{"compound": "chalcopyrite SnZnP2", "space_group": "I-42d", "system": "+0.8% uniaxial strain along [001]", "method": "r²SCAN", "lowest optical phonon at the zone centre (negative if imaginary) [cm⁻¹]": 86.40}
{"compound": "Ga2Ag2S3Te", "space_group": "C2", "system": "+3% biaxial strain in the (001) plane", "method": "HSE06", "lowest optical phonon at the zone centre (negative if imaginary) [cm⁻¹]": 36.34}
{"compound": "SnAu2BaO2Se2", "space_group": "C2", "method": "r²SCAN", "lowest optical phonon at the zone centre (negative if imaginary) [cm⁻¹]": 26.55}
{"compound": "PtLaSi", "space_group": "I4_1md", "method": "r²SCAN", "lowest optical phonon at the zone centre (negative if imaginary) [cm⁻¹]": 68.37}
{"compound": "Zn3Mg2S3Te2", "space_group": "R3m", "system": "-1% uniaxial strain along [1-100]", "method": "r²SCAN", "lowest optical phonon at the zone centre (negative if imaginary) [cm⁻¹]": 29.28}
{"compound": "Zr2CrN", "space_group": "R-3m", "method": "HSE06", "lowest optical phonon at the zone centre (negative if imaginary) [cm⁻¹]": 93.61}
{"compound": "Mo5Ta", "space_group": "P-3m1", "method": "PBEsol", "lowest optical phonon at the zone centre (negative if imaginary) [cm⁻¹]": 169.8, "resistivity from phonons at 300 K (in the basal plane) [μΩ cm]": 4.846, "resistivity from phonons at 300 K (along c) [μΩ cm]": 4.680, "electron-phonon coupling constant λ": 0.294, "electrons' mean free path at 300 K [nm]": 16.21}
{"compound": "Cd2PbRb2S4", "space_group": "C2/m", "method": "r²SCAN", "lowest optical phonon at the zone centre (negative if imaginary) [cm⁻¹]": 30.94}
{"compound": "H3F2", "space_group": "P1", "system": "at 4.5 GPa", "method": "HSE06+D3(BJ)", "lowest optical phonon at the zone centre (negative if imaginary) [cm⁻¹]": 55.57}
{"compound": "Cu3Co2Pt", "space_group": "P-6m2", "method": "HSE06", "lowest optical phonon at the zone centre (negative if imaginary) [cm⁻¹]": -67.33}
{"compound": "Sb4S5", "space_group": "P2_1", "system": "at 2 GPa", "method": "rVV10", "lowest optical phonon at the zone centre (negative if imaginary) [cm⁻¹]": 29.37}
{"compound": "AlTlZnSeTe3", "space_group": "P1", "method": "r²SCAN", "lowest optical phonon at the zone centre (negative if imaginary) [cm⁻¹]": 49.94}
{"compound": "SnAg5", "space_group": "R32", "system": "+3.6% biaxial strain in the (10-10) plane, other dimensions held", "method": "PBEsol", "lowest optical phonon at the zone centre (negative if imaginary) [cm⁻¹]": 51.44}
{"compound": "Rh2LaGeP", "space_group": "I4mm", "method": "PBEsol", "lowest optical phonon at the zone centre (negative if imaginary) [cm⁻¹]": 121.9, "resistivity from phonons at 300 K (in the basal plane) [μΩ cm]": 53.07, "resistivity from phonons at 300 K (along c) [μΩ cm]": 25.56, "electron-phonon coupling constant λ": 0.522, "electrons' mean free path at 300 K [nm]": 4.810}
{"compound": "ZnBaGe", "space_group": "P6_3/mmc", "system": "+1.6% biaxial strain in the (0001) plane", "method": "PBEsol", "lowest optical phonon at the zone centre (negative if imaginary) [cm⁻¹]": 64.12}
{"compound": "PdPt4", "space_group": "R-3m", "method": "EAM (force field)", "lowest optical phonon at the zone centre (negative if imaginary) [cm⁻¹]": 43.11}
{"compound": "MgPtNiAl", "space_group": "F-43m", "method": "EAM (force field)", "lowest optical phonon at the zone centre (negative if imaginary) [cm⁻¹]": 116.6}
{"compound": "W4La2SiGe3C2", "space_group": "I4mm", "system": "+1.6% uniaxial strain along [110]", "method": "PET-MAD-S 1.6 (machine-learned potential)", "lowest optical phonon at the zone centre (negative if imaginary) [cm⁻¹]": 82.82}
{"compound": "NaYRuH6", "space_group": "F-43m", "method": "PBE0", "lowest optical phonon at the zone centre (negative if imaginary) [cm⁻¹]": 169.8}
{"compound": "AgF", "space_group": "P6_3/mmc", "method": "HSE06", "remark": "doubtful: it relaxed to a cell whose proportions differ from the given one's by over 8%", "lowest optical phonon at the zone centre (negative if imaginary) [cm⁻¹]": 59.64}
{"compound": "Pb2Rh", "space_group": "I4/mcm", "system": "on the lattice of RhSn2", "method": "PBEsol", "lowest optical phonon at the zone centre (negative if imaginary) [cm⁻¹]": 82.20}
{"compound": "Fe3Si", "space_group": "Fm-3m", "system": "-3.6% uniaxial strain along [110]", "method": "PBEsol", "lowest optical phonon at the zone centre (negative if imaginary) [cm⁻¹]": 263.4}
{"compound": "Cu3Ru", "space_group": "Pm-3m", "method": "SevenNet-0 (machine-learned potential)", "lowest optical phonon at the zone centre (negative if imaginary) [cm⁻¹]": 144.2}
{"compound": "AuBaSi3", "space_group": "I4mm", "method": "PBEsol", "lowest optical phonon at the zone centre (negative if imaginary) [cm⁻¹]": 102.8, "resistivity from phonons at 300 K (in the basal plane) [μΩ cm]": 11.76, "resistivity from phonons at 300 K (along c) [μΩ cm]": 56.68, "electron-phonon coupling constant λ": 0.344, "electrons' mean free path at 300 K [nm]": 11.99}